Computed values

Hg2STe (R3m) was studied in HSE06 hybrid DFT, where its density of states within about 0.2 eV of the Fermi level equals 0.043 states/eV per atom.
GaSr₂Ba (P4/mmm, no. 123) was studied in r2SCAN meta-GGA, where its density of states within about 0.2 eV of the Fermi level equals 1.175 states/eV per atom, its mean Fermi velocity equals 2.902 10⁵ m/s, its Drude plasma energy (mean over directions) equals 3.164 eV, its Drude plasma energy (in the basal plane) equals 3.265 eV, its Drude plasma energy (along c) equals 2.950 eV and its resistivity times mean free path, ρλ (mean over directions) equals 19.51 10⁻¹⁶ Ω m².
WTi2Al (P42/mmc) was studied in r2SCAN meta-GGA, where its density of states within about 0.2 eV of the Fermi level equals 1.377 states/eV per atom.
Within GGA-PBEsol, Ru₃Ta (Pm3̄m, no. 221) is found to have a density of states within about 0.2 eV of the Fermi level of 1.094 states/eV per atom, a mean Fermi velocity of 4.905 10⁵ m/s, a Drude plasma energy (mean over directions) of 7.977 eV and a resistivity times mean free path, ρλ (mean over directions) of 4.835 10⁻¹⁶ Ω m².
Sn₅Sr (P6/mmm, no. 191) was studied in AM05, where its density of states within about 0.2 eV of the Fermi level equals 0.465 states/eV per atom.
AlGa₂Fe₃ (P4/mmm, no. 123) was studied in GGA-PBEsol, where its density of states within about 0.2 eV of the Fermi level equals 1.089 states/eV per atom, its spin polarisation near the Fermi level equals -71.91 %, its shear modulus (Hill average) equals 97.93 GPa, its Young's modulus (Hill average) equals 251.5 GPa, its elastic constant C11 equals 265.9 GPa and its elastic constant C12 equals 154.9 GPa.
Within rMS-RPBEl, CuAuSrGe₂ (I4̄m2, no. 119) is found to have a density of states within about 0.2 eV of the Fermi level of 0.314 states/eV per atom.
ZnMoNb₂ (P4/mmm, no. 123) (-1.5% uniaxial strain along [110]) was studied in PBEsol+SOC, where its density of states within about 0.2 eV of the Fermi level equals 0.497 states/eV per atom.
Within optB86b-vdW, GaCd₂CuO₄ (I4̄2m, no. 121) is found to have a density of states within about 0.2 eV of the Fermi level of 0.331 states/eV per atom, a spin polarisation near the Fermi level of -63.52 % and a largest spin moment on one atom of 0.123 μB.
τ-AlMn was studied in BEEF-vdW, where its density of states within about 0.2 eV of the Fermi level equals 0.546 states/eV per atom, its mean Fermi velocity equals 4.627 10⁵ m/s, its spin polarisation near the Fermi level equals -40.70 % and its largest spin moment on one atom equals 2.387 μB. In the lab, AlMn (τ, P4/mmm) shows an ordered moment of 1.94 μB (for Mn).
L12 Ir₃Nb was studied in SCAN, where its density of states within about 0.2 eV of the Fermi level equals 0.332 states/eV per atom and its mean Fermi velocity equals 6.595 10⁵ m/s.
ZnRh₅ (Cmmm, no. 65) was studied in DFT-LDA, where its density of states within about 0.2 eV of the Fermi level equals 1.344 states/eV per atom.
Pd₂LaCaAs₂ (P3̄m1, no. 164) (+3.6% uniaxial strain along [11-20]) was studied in r2SCAN+D3(BJ), where its density of states within about 0.2 eV of the Fermi level equals 0.298 states/eV per atom and its uniaxial stress, positive in tension equals 3.998 GPa.
Within rMS-RPBEl, Pt₂TaS₃Se₃ (P3m1, no. 156) (-2.4% uniaxial strain along [1-100]) is found to have a density of states within about 0.2 eV of the Fermi level of 0.223 states/eV per atom.
ZrHfSe₂Te₂ (C2/m, no. 12) was studied in r2SCAN+rVV10, where its density of states within about 0.2 eV of the Fermi level equals 0.092 states/eV per atom.
Sn₂Mo₂LaC (P4/mmm, no. 123) was studied in GGA-PBEsol, where its density of states within about 0.2 eV of the Fermi level equals 0.651 states/eV per atom, its shear modulus (Hill average) equals 78.26 GPa, its Young's modulus (Hill average) equals 199.3 GPa, its elastic constant C11 equals 308.2 GPa, its elastic constant C12 equals 70.55 GPa and its elastic constant C13 equals 93.91 GPa.
Within HSE06 hybrid DFT, AlRh₂Mo (P4/mmm, no. 123) is found to have a density of states within about 0.2 eV of the Fermi level of 0.230 states/eV per atom, a mean Fermi velocity of 7.993 10⁵ m/s, a shear modulus (Hill average) of 156.9 GPa, a Young's modulus (Hill average) of 392.4 GPa, an elastic constant C11 of 519.0 GPa and an elastic constant C12 of 103.0 GPa.
RuTiCN (R3̄m, no. 166) was studied in r2SCAN+SOC, where its density of states within about 0.2 eV of the Fermi level equals 0.684 states/eV per atom.
KAs (Cmcm) was studied in HSE06 hybrid DFT, where its density of states within about 0.2 eV of the Fermi level equals 0.315 states/eV per atom.
Within r2SCAN meta-GGA, TiCu₂ (Cmcm, no. 63) is found to have a density of states within about 0.2 eV of the Fermi level of 0.512 states/eV per atom.
Cu₂Si (Immm, no. 71) was studied in r2SCAN meta-GGA, where its density of states within about 0.2 eV of the Fermi level equals 0.255 states/eV per atom, its mean Fermi velocity equals 8.772 10⁵ m/s, its Drude plasma energy (mean over directions) equals 7.450 eV and its resistivity times mean free path, ρλ (mean over directions) equals 8.880 10⁻¹⁶ Ω m².
Within GGA-PBEsol, MgAgLa₂ (Amm2, no. 38) (remark: doubtful) is found to have a density of states within about 0.2 eV of the Fermi level of 0.951 states/eV per atom.
PdRhTa₂ (P4/mmm, no. 123) was studied in DFT-LDA, where its density of states within about 0.2 eV of the Fermi level equals 0.753 states/eV per atom and its mean Fermi velocity equals 5.057 10⁵ m/s.
AuPt (R3̄m, no. 166) was studied in PBEsol+SOC, where its density of states within about 0.2 eV of the Fermi level equals 0.580 states/eV per atom.